Simulation summary

When the first intermediate in the aqueous cleavage of the Ge-Ge bond of Ge(OH)3-GeH3 (a cluster model of germanium) by NH2O⁻ (3 further explicit waters, etchant at 1 mol/L, associative path; at this point: adduct) is calculated with B3LYP-D4/C-PCM, the Ge-Ge bond distance (bond to the leaving group) is 2.446 Å.

We ran LC-ωPBE-D3(BJ)/SMD//B3LYP-D4 with no outer waters on the aqueous conversion of [La(H3SiO4)2(H2O)6]⁺ (square antiprismatic, singlet, ligand bound by 2 O, protonated at O ×6) to [La(H3SiO4)2(H2O)4]⁺ (octahedral, singlet, ligand bound by 2 O, protonated at O ×6) (balanced by liquid water; ligand, in any protonation state: silicate) (remark: not checked against measurements) and found that its ΔG° at 25 °C is 12.5 kJ mol⁻¹.

We ran harmonic transition-state theory on rev-vdW-DF2 on the formation of Ru(C6H6)* and chd* from Ru(C6H6)(chd)* on the Ru(10-11) facet (chd: 1,3-cyclohexadiene) (remark: this method missed its lab check on barriers; the path may rise further; only an estimate, as no saddle converged) and found that its log10 k_fwd (s⁻¹) at 200 °C is 1.3, its log10 k_fwd (s⁻¹) at 300 °C is 3.4, its log10 k_fwd (s⁻¹) at 400 °C is 4.8 and its log10 of the probability of reaction per surface impingement from the gas at 300 °C is 0.0.

When the aqueous cleavage of the Si-O bond of Si(OH)F2-OSi(OH)3 (a cluster model of SiO2) by HO2⁻ (keeping its O-O bond) (3 further explicit waters, etchant at 1 mol/L, associative path) is calculated with ωB97M-V/SMD//B3LYP-D4 (remark: this method missed its lab check; the change with temperature is unreliable), the ΔG‡ at 80 °C (maximum rise in G from the reactants or any prior on- or off-path minimum) is 80.8 kJ mol⁻¹ and the log10 of the reaction rate per bond in 1/s from the Eyring equation at 80 °C with 1 M etchant is 0.9.

When an In atom (with a share of the trapped electrons; neighbours O at 2.08, 2.09 and 2.28 Å; nearest metal Zn at 2.60 Å; 2.93 Å from the defect) at interstitial H (charge -1; as a hydroxyl; nearest metals Zn at 2.4 Å, In at 2.8 Å, In at 2.9 Å, In at 3.0 Å and In at 3.1 Å) in amorphous In-Zn oxide (In:Zn = 2:1) is calculated with HSE06 ΔSCF on r2SCAN geometries (remark: not checked against measurements; a learned potential made the glass; metals trap two of the electrons, and in HSE06 such forms are almost never as stable as charge +1; without the cell's charged background, about 0.2 eV higher per unit of positive charge), the In 3d BE shift vs. mean In BE of the defect-free film is -0.17 eV.

We ran r2SCAN+rVV10 on wurtzite Zn0.67Mg0.33O with Ge on 4.17% of the cation sites and compensating vacancies on 4.17% of the cation sites (stress-free, one quasi-random Zn28Mg16Ge2O48 cell) and found that its ECN(O) is 3.7 and its mean interatomic distance from O to its bonded neighbors is 1.950 Å.

We ran r2SCAN+rVV10 on the polar Pca2₁ phase of Hf0.75Zr0.25O2 with 6.25 cat.% La and compensating vacancies on 1.56% of O sites (0 GPa, one Hf23Zr7La2O63 quasirandom supercell, spatially uniform +P to −P switching, tetragonal pathway) (remark: this method missed its lab check; the tetragonal structure is distorted; real films switch at far lower fields) and found that its intrinsic coercive field from the maximum slope of the switching path, forward is 17.8 MV/cm and its ideal coercive field from the steepest point of the switching energy profile, backward is 8.7 MV/cm.

When SiMe3(NHSiMe3) adsorbed on α-cristobalite SiO2(101) with 4.9 F per nm² (coverage 0.61 per nm², intact) is calculated with r2SCAN+rVV10 (remark: not checked against measurements), the adsorption energy, negative when adsorption is favourable is -0.60 eV.

When an added F atom (bonded to 1 Al at 1.81 Å and 1 Ga at 1.91 Å with an angle of 120°; 0.9 Å into the amorphous Al2O3 from the interface) at an O vacancy with added F (charge +1; 0.9 Å into the amorphous Al2O3 from the interface) in a stack of a-Al2O3/a-InGaZnO4 stack is calculated with r2SCAN ΔSCF on HSE06 geometries (remark: atoms' shifts narrowly missed their lab check; one small model of the interface; includes a wider rearrangement of the stack; atoms move off their sites), the core-level F 1s binding energy (on a scale that puts the mean O 1s line of the amorphous Al2O3 at 531 eV, calibrated to one measured line of each element) is 686.62 eV.

We ran G0W0@ωB97X-D3(BJ)//ωB97X-D3(BJ) on gaseous SnH3(NMe2) (name: (dimethylamido)trihydridotin) and found that its binding energy of occupied level 1, counted from the highest, with levels of like energy grouped is 8.4 eV.

We ran r2SCAN on oxygen vacancy with 2 incorporated hydrogen atoms near the interface of amorphous HfO2 on amorphous Al2O3 (0.1 Å from interface 1 on the amorphous Al2O3 side) (remark: one site in one model; the passivant doesn't stay bonded at the defect; this method missed its lab check) and found that its O–H bond length in charge state +4 is 0.970 Å, its harmonic O-H stretch wavenumber, charge state +4 is 3678 cm^-1, its anharmonic O–H stretching frequency, charge state +4 is 3488 cm^-1, its O-D stretch frequency in the harmonic approximation, charge state +4 is 2678 cm^-1 and its O-D stretch frequency including anharmonicity, defect charge +4 is 2577 cm^-1.

We ran r2SCAN on an O atom (bonded to 3 Ga; 3.82 Å from the defect) at interstitial H (charge -1; as H on metal; nearest metals Ga at 1.9 Å, In at 1.9 Å, Ga at 3.0 Å, Ga at 3.2 Å and Ga at 3.5 Å) in amorphous In-Ga-O with In:Ga = 1:5 (remark: not checked against measurements; a learned potential made the glass; usually not the lowest form at this charge; without the cell's charged background, about 0.2 eV higher per unit of positive charge; with the core hole its sign may differ) and found that its O 1s XPS binding energy shift (initial-state approximation) referenced to the mean of all O sites in the defect-free film is 0.16 eV and its initial-state oxygen 1s core-electron binding energy minus that of the same atom without the defect is 0.00 eV.

We ran r2SCAN+rVV10 on rev-vdW-DF2 geometries on an ordered monolayer of the alcohol C10H5F17O (R-OH → RO* + ½ H2, R = 1H,1H,2H,2H-perfluorodecyl) on clean Ta(110) (areal density 2.61 nm⁻², 1-molecule supercell) (remark: this kind of calculation missed its lab check; such changes were mostly too negative) and found that its ΔWF upon coating is -0.95 eV.

We ran r2SCAN on interstitial H in amorphous In-Si oxide (In:Si = 14:1) (charge -1, with H bonded to In at 1.83 Å, In at 1.96 Å, and 2.27 Å from the nearest O) (remark: a learned potential made the glass; this method's wavenumbers just missed their lab check) and found that its highest harmonic vibrational frequency of H is 1516 cm^-1 and its H Bader charge is -0.42 e.

When the band of the symmetric Si-C stretch of CH3 bonded to Si (mixed with the symmetric Si-O stretch of O bonded to two Si; the lower in wavenumber of 2 such; one mode per cell) at the reacting site after the step O-H* + SiMe3(NMe2) → O-SiMe3* + HNMe2 on Si0.5Ge0.5(100), with OH on each dimer's Si and H on its Ge, on alternate sides of the row (1.2 nm² per periodic cell) is calculated with PBEsol (remark: one random arrangement of the alloy; the product may have lower forms), the wave number (harmonic) is 556 cm^-1.

We ran r2SCAN+rVV10 on the etch step (*N)2SnF2 + HF(g) → (*N)SnF3···*NH (HF adding across the Sn-N back bond; once the site has reacted with 1 HF; Sn in place of the reacting Si atom; the site also has a dative bond to *NH2) on β-Si3N4(0001) with 6.0 NH2 and 6.0 NH per nm² (1.50 nm² cell) (remark: this method missed its lab check on barriers) and found that its activation energy Ea with respect to the adsorbed reactant state is 0.42 eV, its ETS (relative to separated reactants) is -0.45 eV and its reverse barrier is 0.52 eV.

When interstitial Fe in monoclinic HfO2 (net spin moment: 3 μB for charge +1, 2 μB for charge 0) is calculated with HISS (remark: one vibration describes it poorly; from an extrapolated curve; such barriers missed their lab check, and real ones can be far lower), the classical electron-capture energy barrier from the crossing of the configuration-coordinate curves, initial charge +1 is 0.01 eV and the activation barrier for capture of an electron at charge +1, Marcus model is 0.01 eV.

We ran PBEsol ΔSCF on r2SCAN geometries on a substitutional N impurity next to a substitutional In impurity in Ge (at the measured lattice, charge 0, atom: In with 1 N at 2.34 Å and 3 Ge at 2.60 to 2.61 Å, part of the defect) (remark: such values missed their lab check, which had only other elements; one k-point can split like atoms by about 0.3 eV; less sure, as charge may have moved towards the hole) and found that its In 3d core-level binding energy shift relative to substitutional In on the Ge site in charge state -1 is 0.68 eV.

When ordered Pd-for-Mo substitution (1 per 16 Mo sites) in Mo in Im-3m (neutral Mo15Pd supercell, space group Pm-3m, uniaxial tension along [100], transverse stresses relaxed) is calculated with r2SCAN, the deformation energy ΔE at 1% strain in tension is 1.6 meV per atom, the deformation energy ΔE at 2.5% strain in tension is 9.6 meV per atom, the deformation energy ΔE at 5% strain in tension is 36.0 meV per atom, the deformation energy ΔE at 7.5% strain in tension is 75.5 meV per atom, the deformation energy ΔE at 10% strain in tension is 124.4 meV per atom and the deformation energy ΔE at 11.2% strain in tension is 150.8 meV per atom.

We ran ωB97M-V/C-PCM//B3LYP-D4 on Hf–O bond cleavage by H3PO4 in the hafnium silicate cluster model Hf(OSiH3)2(OH)-OSiH3 in aqueous solution (1 M etchant, 3 more waters treated explicitly, bond from the metal to the incoming group forms first) (remark: this method missed its lab check; the change with temperature is unreliable; the metal has fewer neighbors than in many solids, so may react far more easily than its film; the metal may hold too few waters; ωB97M-V's barriers on metals are below measured ones; forms with a further bridge, which can be much lower, were left out) and found that its log10 of the reaction rate per bond in 1/s from the Eyring equation at 80 °C with 1 M etchant is 3.2 and its log10 of the reaction rate per bond in 1/s from the Eyring equation at 160 °C with 1 M etchant is 4.9.

We ran optB86b-vdW on r2SCAN geometries on interstitial Cr in CoSi2 in Fm-3m (remark: not checked against measurements) and found that its dissolution energy of Cr, referenced to bulk Cr is -0.39 eV.

When neutral hydrolysis in water of the Sc–O bond in the Sc silicate cluster model Sc(OH)2(H2O)–OSi(OH)3 (microsolvated by 3 additional waters, hydrolysis in pure water) is calculated with ωB97M-V/SMD//B3LYP-D4 (remark: this method missed its lab check; the change with temperature is unreliable; the metal has fewer neighbors than in many solids, so may react far more easily than its film; the metal may hold too few waters; ωB97M-V's barriers on metals are below measured ones; forms with a further bridge, which can be much lower, were left out), the ΔG‡ at 80 °C (maximum rise in G from the reactants or any prior minimum) is 57.3 kJ mol⁻¹, the common logarithm of the transition-state theory (TST) rate per bond per second in pure water at 80 °C is 4.4, the ΔG‡ at 160 °C (maximum rise in G from the reactants or any prior minimum) is 60.7 kJ mol⁻¹ and the common logarithm of the transition-state theory (TST) rate per bond per second in pure water at 160 °C is 5.6.

We ran r2SCAN+rVV10 on the band of the rock of CH3 bonded to C (the 2nd highest in wavenumber of 3 such; 2 modes per cell) at the reacting site after the step AsH2C(CH3)3(g) → AsHC(CH3)3* + H* (at two bonded surface atoms (bare Al and bare As)) on clean AlAs(110) (1.4 nm² cell) (remark: the product may have lower forms) and found that its fraction of the band's vibrational character from the assigned motion is 77 %.

When an ordered monolayer of the phosphonic acid C12H27O3P (R-PO(OH)2 → RPO3H* + ½ H2, R = dodecyl) on clean Cu(110) (areal density 4.46 nm⁻², 2-molecule supercell) is calculated with r2SCAN+rVV10 on rev-vdW-DF2 geometries (remark: not checked against measurements), the bare-substrate work function is 4.55 eV.

When Ga on Mg's site next to a vacancy of Mg in MgO in Fm-3m (charge +2, spin 3/2, about C2v symmetry, nucleus: O with 6 Mg at 2.09 to 2.14 Å, 5.12 Å from the atom with the most spin, mean of 2 alike) is calculated with DD-PBE0 on HSE06 geometries, the a_iso(¹⁷O) is -0.78 MHz, the anisotropic part b of the ¹⁷O hyperfine interaction (A∥ = a_iso + 2b) is -1.54 MHz, the nuclear quadrupole coupling constant of ¹⁷O is -0.72 MHz and the integrated spin magnetization in the atom's Voronoi volume is 0.025 electrons.

We ran transition-state theory with Eckart tunneling on ωB97M-V//ωB97X-D3(BJ) on the gas-phase protolysis Ni(CH2CHCH2)Cp + HN(CH3)2 → Ni(N(CH3)2)Cp + CH3CHCH2 (remark: this method missed its lab check on rates; needs a change of spin, so may be far slower) and found that its log10 reaction probability per collision (100 °C, triplet channel, high-pressure limit) is -16.0, its log10 reaction probability per collision (200 °C, triplet channel, high-pressure limit) is -13.6, its log10 reaction probability per collision (300 °C, triplet channel, high-pressure limit) is -12.0 and its log10 reaction probability per collision (400 °C, triplet channel, high-pressure limit) is -10.8.

When reacted MoF6 (split into F5MoO (with O from the slab, on Zn) and F (on Zn)) on fluorinated w-ZnO(10-10), 11.9 F nm⁻² (adsorbate coverage of 0.75 per nm²) is calculated with r2SCAN on r2SCAN+rVV10 geometries (remark: the surface is metastable, as it has a lower form; other products may be lower), the adsorption-induced vacuum level shift ΔE_vac (relative to the surface without adsorbate) is -0.09 eV.

We ran G0W0@ωB97X-D3(BJ)//ωB97X-D3(BJ) on gaseous GeBr2I (name: dibromoiodogermyl radical) (remark: not checked against measurements) and found that its binding energy of occupied level 13, counted from the highest, with levels of like energy grouped is 16.7 eV, its binding energy of occupied level 14, counted from the highest, with levels of like energy grouped is 17.3 eV, its binding energy of occupied level 15, counted from the highest, with levels of like energy grouped is 21.7 eV, its binding energy of occupied level 16, counted from the highest, with levels of like energy grouped is 24.2 eV and its binding energy of occupied level 17, counted from the highest, with levels of like energy grouped is 24.7 eV.

When a free-standing (110)-cut membrane of rutile-structured TiO2 (P42/mnm) comprising 6 cationic layers (Sc-doped on Ti sites in a 2×1 cell, 2 Sc and 1 O vacancy per 38 Å² cell, bare, dopants in the outermost cation layer) is calculated with r2SCAN+rVV10 (remark: this method missed its lab check), the dopant segregation energy referenced to the mid-film site, negative when segregation is favored is -0.431 eV per Sc.

We ran LC-ωPBE-D3(BJ)/SMD//B3LYP-D4 on the cleavage of the Si–O bond in the Zr silicate model cluster SiF3-OZr(OH)3 by aqueous HF2⁻ (3 additional explicit water molecules, 1 M etchant, associative mechanism) (remark: this method missed its lab check; the metal has fewer neighbors than in many solids, so may react far more easily than its film; the metal may hold too few waters; forms with a further bridge, which can be much lower, were left out) and found that its ΔG‡ at 25 °C (maximum rise in G from the reactants or any prior minimum) is 58.9 kJ mol⁻¹ and its log10 of the reaction rate per bond in 1/s from the Eyring equation at 25 °C with 1 M etchant is 2.5.

We ran r2SCAN+rVV10 on a wurtzite-structured Al0.75Y0.25N(0001) thin film with zirconium (0001) top and bottom electrodes shorted together (8 cation layers, zigzag-chain ordered alloy, hcp Zr lattice-matched to the film, monodomain, layer 1 at the interface at the tail of P) (remark: not checked against measurements; an interface reacted) and found that its LDOS at EF (cation plane 7) is 0.0061 per eV per cation and its LDOS at EF (cation plane 8) is 0.050 per eV per cation.

We ran LAK on r2SCAN geometries on F-doped α-Ga2O3 (R-3c) with 4.17% of the O sites substituted (2.6×10²¹ cm⁻³) (periodically repeated neutral dopants, lattice constants fixed at the undoped r2SCAN values, no SOC) (remark: not checked against measurements) and found that its Fermi level relative to the conduction band minimum of the undoped host at the same electron concentration with a jellium background is 1.792 eV.